amorphous InGaZnO4 (cooled at 3 K/ps), O atom (bonded to 1 In, 1 Ga and 2 Zn at 1.94 to 2.14 Å), defect-free, quenched sample 8 | LAK on r2SCAN geometries (remark: such values missed their lab check; a learned potential made the glass) | ¹⁷O quadrupole coupling constant (C_Q) 2.17 MHz
a-InGaZnO (In:Ga:Zn = 4:2:3), O atom (bonded to 2 In and 1 Zn; 2.96 Å from the defect) at interstitial H (charge -1; as H on metal; nearest metals In at 1.8 Å, In at 2.0 Å, Ga at 2.8 Å, Zn at 3.3 Å and Zn at 3.4 Å) | LAK on r2SCAN geometries (remark: such values missed their lab check; a learned potential made the glass; usually not the lowest form at this charge; includes a lasting rearrangement of the glass) | ¹⁷O quadrupole coupling constant (C_Q) 5.45 MHz
a-InGaZnO (In:Ga:Zn = 1:1:2), O atom (bonded to 1 Ga and 3 Zn; 3.89 Å from the defect) at interstitial H (charge +1; as a hydroxyl; nearest metals Zn at 2.6 Å, In at 2.6 Å, In at 2.8 Å, Zn at 2.8 Å and Ga at 3.0 Å) | DFT-r2SCAN (remark: such values missed their lab check; a learned potential made the glass) | ¹⁷O quadrupole coupling constant (C_Q) 1.83 MHz | asymmetry ηQ of the quadrupole coupling tensor 0.70
a-Ga-Zn-O (cation ratio Ga:Zn = 2:1), O atom (bonded to 3 Ga; 3.30 Å from the defect) at interstitial H (charge +1; as a hydroxyl; nearest metals Zn at 2.2 Å, Zn at 2.4 Å, Zn at 2.5 Å, Ga at 2.7 Å and Zn at 2.9 Å) | HSE06 on r2SCAN geometries (remark: such values missed their lab check; a learned potential made the glass) | ¹⁷O quadrupole coupling constant (C_Q) 3.88 MHz
a-Ga-Zn-O (cation ratio Ga:Zn = 1:1), O atom (bonded to 1 Ga and 3 Zn; 3.24 Å from the defect) at an O vacancy holding one H (charge +1; as H on metal; the missing O was bonded to 2 Ga and 2 Zn; nearest metals Zn at 1.8 Å, Zn at 2.0 Å, Ga at 2.5 Å, Zn at 3.0 Å and Ga at 3.0 Å) | LAK on r2SCAN geometries (remark: such values missed their lab check; a learned potential made the glass) | ¹⁷O quadrupole coupling constant (C_Q) 1.57 MHz
a-In-Zn-O (cation ratio In:Zn = 1:3), O atom (of a hydroxyl; neighbours Zn at 2.05 Å (which has 4 O), Zn at 2.09 Å (4 O), Zn at 2.13 Å (5 O); H at 0.968 Å; 0.97 Å from the defect) at interstitial H (charge +1; as a hydroxyl; nearest metals Zn at 2.3 Å, Zn at 2.4 Å, Zn at 2.5 Å, Zn at 2.6 Å and Zn at 2.7 Å) | DFT-r2SCAN (remark: such values missed their lab check; a learned potential made the glass) | ¹⁷O quadrupole coupling constant (C_Q) -6.16 MHz | asymmetry ηQ of the quadrupole coupling tensor 0.34
a-In-Zn-O (cation ratio In:Zn = 5:1), O atom (bonded to 4 In; 2.80 Å from the defect) at an O vacancy (charge +2; the missing O was bonded to 3 In and 1 Zn; nearest metals Zn at 2.5 Å, In at 2.6 Å, In at 2.7 Å, In at 2.7 Å and In at 3.0 Å) | DFT-r2SCAN (remark: such values missed their lab check; a learned potential made the glass) | ¹⁷O quadrupole coupling constant (C_Q) -2.16 MHz | asymmetry ηQ of the quadrupole coupling tensor 0.25
a-InGaZnO (In:Ga:Zn = 3:1:1), O atom (bonded to 3 In and 1 Zn; 3.55 Å from the defect) at interstitial H (charge -1; as a hydroxyl; nearest metals In at 2.5 Å, Zn at 2.7 Å, In at 2.7 Å, In at 2.8 Å and In at 3.1 Å) | HSE06 on r2SCAN geometries (remark: such values missed their lab check; a learned potential made the glass; it may ionize in a larger cell; metals trap two of the electrons, and in HSE06 such forms are almost never as stable as charge +1; includes a lasting rearrangement of the glass) | ¹⁷O quadrupole coupling constant (C_Q) 2.90 MHz
a-In-Ga-O (cation ratio In:Ga = 1:5), O atom (bonded to 1 In and 2 Ga; 2.50 Å from the defect) at an O vacancy holding one H (charge -1; as H on metal; the missing O was bonded to 1 In and 3 Ga; nearest metals Ga at 1.5 Å, Ga at 2.1 Å, Ga at 2.1 Å, In at 2.3 Å and In at 3.5 Å) | HSE06 on r2SCAN geometries (remark: such values missed their lab check; a learned potential made the glass; metals trap two of the electrons, and in HSE06 such forms are almost never as stable as charge +1) | ¹⁷O quadrupole coupling constant (C_Q) 3.51 MHz
Ga2O3 in the amorphous phase, O atom (bonded to 3 Ga; 3.65 Å from the defect) at interstitial H (charge +1; as a hydroxyl; nearest metals Ga at 2.3 Å, Ga at 2.6 Å, Ga at 2.7 Å, Ga at 2.8 Å and Ga at 2.9 Å) | HSE06 on r2SCAN geometries (remark: such values missed their lab check; a learned potential made the glass; includes a lasting rearrangement of the glass) | ¹⁷O quadrupole coupling constant (C_Q) 5.63 MHz
a-InGaZnO (In:Ga:Zn = 1:3:6), O atom (bonded to 1 In, 1 Ga and 1 Zn; 3.27 Å from the defect) at an O vacancy holding two H (charge +2; as one H on metal and a hydroxyl; the missing O was bonded to 1 In, 1 Ga and 1 Zn; nearest metals Ga at 2.1 Å, Zn at 2.5 Å, In at 2.7 Å, Zn at 3.3 Å and Ga at 3.5 Å) | DFT-r2SCAN (remark: such values missed their lab check; a learned potential made the glass) | ¹⁷O quadrupole coupling constant (C_Q) 5.08 MHz | asymmetry ηQ of the quadrupole coupling tensor 0.42
a-InGaZnO (In:Ga:Zn = 5:1:6), O atom (bonded to 2 In and 2 Zn; to 1 In and 2 Zn without the defect; 2.80 Å from the defect) at interstitial H (charge -1; as H on metal; nearest metals In at 1.8 Å, Zn at 2.2 Å, Zn at 2.5 Å, Zn at 3.2 Å and In at 3.3 Å) | HSE06 on r2SCAN geometries (remark: such values missed their lab check; a learned potential made the glass; usually not the lowest form at this charge) | ¹⁷O quadrupole coupling constant (C_Q) 2.98 MHz
a-In-Ga-O (cation ratio In:Ga = 2:1), O atom (bonded to 1 In and 2 Ga; 2.58 Å from the defect) at an O vacancy holding two H (charge +2; as one H on metal and a hydroxyl; the missing O was bonded to 3 In and 1 Ga; nearest metals In at 2.1 Å, Ga at 2.1 Å, In at 2.4 Å, In at 2.6 Å and In at 3.3 Å) | HSE06 on r2SCAN geometries (remark: such values missed their lab check; a learned potential made the glass) | ¹⁷O quadrupole coupling constant (C_Q) 5.49 MHz
amorphous In-Ga-Zn oxide (In:Ga:Zn = 1:1:4), O atom (bonded to 3 In and 1 Ga; to 2 In, 1 Ga and 1 Zn without the defect; 3.10 Å from the defect) at an O vacancy holding one H (charge -1; as H on metal; the missing O was bonded to 1 In and 3 Zn; nearest metals Ga at 1.5 Å, In at 1.8 Å, Zn at 2.5 Å, Zn at 2.6 Å and Zn at 3.3 Å) | DFT-r2SCAN (remark: such values missed their lab check; a learned potential made the glass; metals trap two of the electrons, and in HSE06 such forms are almost never as stable as charge +1) | ¹⁷O quadrupole coupling constant (C_Q) -3.78 MHz | asymmetry ηQ of the quadrupole coupling tensor 0.87
amorphous In-Zn oxide (In:Zn = 1:1), O atom (bonded to 3 In and 1 Zn at 2.05 to 2.17 Å), defect-free, quenched sample 3 | HSE06 on r2SCAN geometries (remark: such values missed their lab check; a learned potential made the glass) | ¹⁷O quadrupole coupling constant (C_Q) 2.53 MHz
a-Ga-Zn-O (cation ratio Ga:Zn = 1:2), O atom (bonded to 4 Zn; 3.59 Å from the defect) at an O vacancy holding two H (charge +2; as one H on metal and a hydroxyl; the missing O was bonded to 1 Ga and 3 Zn; nearest metals Ga at 1.9 Å, Zn at 1.9 Å, Zn at 2.1 Å, Zn at 2.8 Å and Zn at 3.3 Å) | LAK on r2SCAN geometries (remark: such values missed their lab check; a learned potential made the glass) | ¹⁷O quadrupole coupling constant (C_Q) 1.75 MHz